Mn diffusion along the Σ13 (431)[-111] symmetric tilt grain boundary in fcc Cu by RPBE (remark: the same calculation in r2SCAN missed its lab check) → energy of the substitutional Mn above the most stable state of Mn there 0.00 eV, energy of the pair of substitutional Mn and a vacancy on Cu sites above the most stable state of Mn there 0.12 eV, energy of the Mn interstitial or interstitialcy above the most stable state of Mn there 0.20 eV